When the reaction [C2H5S]* + Ru(tmm)(CO)3 → [C2H5S]Ru(tmm)(CO)2* + CO (Ru(tmm)(CO)3 = tricarbonyl(trimethylenemethane)ruthenium) at a full inhibitor layer of diethyl sulfide (bound by Et2S → C2H5S* + C2H5*; 2.2 per nm²) on bare TiN(100) (1.78 nm² cell) is calculated with rev-vdW-DF2//r²SCAN+rVV10 (remark: not checked against measurements; a higher saddle may lie on the way; an unconfirmed saddle; its electronic state is in doubt), the activation energy from the adsorbed state is 1.80 eV.

When (cyclopentadienyl)indium adsorbed on a full inhibitor layer of (dimethylamino)trimethylsilane (bound by SiMe3(NMe2) + H* → SiC3H9* + C2H7N; 2.5 per nm²) on amorphous HfO2 surface bearing 6.7 OH groups per nm² (A = 1.19 nm², P = 10 Pa) is calculated with transition-state theory on HSE06-D3(BJ)//r²SCAN+rVV10 (remark: not checked against measurements; one patch of a glass that a learned potential made; with estimated vibrations), the log10 of the fractional coverage of physisorbed or chemisorbed intact molecules in equilibrium with the gas at 250 °C, not counting reactions is -5.7.

We ran transition-state theory on optB88-vdW//r²SCAN+rVV10 on the reaction [C8H17O3P]H* + MoCl5 → [C8H17O3P]MoCl4* + HCl at a full inhibitor layer of octylphosphonic acid (bound by OctPO3H2 → PC8H18O3* + ½ H2; 5.9 per nm²), less one molecule per cell, on clean molybdenum (110) surface (A = 1.54 nm², P = 10 Pa) (remark: not checked against measurements; a higher saddle may lie on the way; each molecule is taken to wait as the bound ion; from a constrained structure, not a true saddle; the adsorbed precursor is ionized, so this holds only at about one per cell; the reference layer relaxed to a lower form; with estimated vibrations) and found that its log10 of the net rate per site in s⁻¹ at 250 °C, ignoring competing reactions is -4.8, its log10 of the net rate per site in s⁻¹ at 400 °C, ignoring competing reactions is -2.4 and its log10 of the net rate per site in s⁻¹ at 550 °C, ignoring competing reactions is -2.1.

We ran transition-state theory on r²SCAN+rVV10 on the reaction Hf(NMe2)4 → C8H23HfN4* + H* (by C-H scission; Hf(NMe2)4 = tetrakis(dimethylamido)hafnium) at a full inhibitor layer of butanethiol (bound by BuSH → C4H9S* + ½ H2; 5.9 per nm²) on clean copper (100) surface (A = 1.01 nm², P = 10 Pa) (remark: not checked against measurements; a surface atom is drawn up, over an unknown barrier; from a constrained structure, not a true saddle; the final products' energy is unknown; with estimated vibrations) and found that its log10 of the net rate per site in s⁻¹ at 150 °C, ignoring competing reactions is -48.7, its log10 of the net rate per site in s⁻¹ at 250 °C, ignoring competing reactions is -40.5 and its log10 of the net rate per site in s⁻¹ at 350 °C, ignoring competing reactions is -34.8.

When tricarbonyl(trimethylenemethane)ruthenium adsorbed on Cl-capped silicon (100)-(2×1) surface, one Cl on each atom of the dimers (1.18 nm² supercell) is calculated with r²SCAN+rVV10 (remark: not checked against measurements), the molecular ΔE_ads (negative for binding) is -0.38 eV.

When the reaction [C4H11O3P]* + Mo(cht)(CO)3 → [C4H11O3P]Mo(cht)(CO)2* + CO (Mo(cht)(CO)3 = tricarbonyl(cycloheptatriene)molybdenum) at a full inhibitor layer of butylphosphonic acid (bound by BuPO3H2 → PC4H10O3* + ½ H2; 5.4 per nm²) on clean tungsten (110) surface (A = 1.48 nm², P = 10 Pa) is calculated with transition-state theory on rev-vdW-DF2//r²SCAN+rVV10 (remark: not checked against measurements; from a constrained structure, not a true saddle; with estimated vibrations), the Arrhenius E_a of the reaction from the adsorbed state at 250 °C is 6.25 eV, the base-10 logarithm of the unimolecular rate constant from the adsorbed state in s⁻¹ at 250 °C is -50.9 and the log10 of the reaction probability at 250 °C is -64.6.

We ran optB88-vdW//r²SCAN+rVV10 on the reaction O-H* + MoCl5 → O-MoCl4* + HCl at a full inhibitor layer of (dimethylamino)dimethyl(3,3,3-trifluoropropyl)silane (bound by SiMe2(C2H4CF3)(NMe2) + H* → SiC5H10F3* + C2H7N; 2.1 per nm²) on amorphous SiO2 surface bearing 4.1 OH groups per nm² (1.45 nm² supercell) (remark: not checked against measurements; an unconfirmed saddle; one patch of a glass that a learned potential made; the slab has a lower form) and found that its E_TS relative to the separated reactants is 0.38 eV, its activation energy from the adsorbed state is 1.19 eV and its TS energy on the inhibited surface relative to that on the uninhibited surface, each at its best site is 1.00 eV.

When the reaction C6H15O3Si* → C6H14O3Si + H* at a full inhibitor layer of trimethoxy(propyl)silane (bound by Si(nPr)(OMe)3 → SiC6H15O3* + ½ H2; 1.9 per nm²) on clean ruthenium (0001) surface (1.57 nm² supercell) is calculated with transition-state theory on rev-vdW-DF2//r²SCAN+rVV10 (remark: r2SCAN+rVV10 missed its lab check on layers' densities and losses; faster ways of decomposing weren't searched; the loss may only thin the layer), the log10 of the net rate per site in s⁻¹ at 150 °C, ignoring competing reactions is 1.3, the log10 of the net rate per site in s⁻¹ at 250 °C, ignoring competing reactions is 5.2, the log10 of the net rate per site in s⁻¹ at 350 °C, ignoring competing reactions is 7.8 and the log10 of the net rate per site in s⁻¹ at 450 °C, ignoring competing reactions is 9.2.

We ran transition-state theory on HSE06-D3(BJ)//r²SCAN+rVV10 on tricarbonyl(trimethylenemethane)ruthenium adsorbed on a full inhibitor layer of aniline (bound by aniline → C6H6N* + H*; 2.7 per nm²) on bare a-Al2O3 (A = 1.11 nm², P = 10 Pa) (remark: not checked against measurements; one patch of a glass that a learned potential made; with estimated vibrations) and found that its log10 of the fractional coverage of physisorbed or chemisorbed intact molecules in equilibrium with the gas at 250 °C, not counting reactions is -4.1.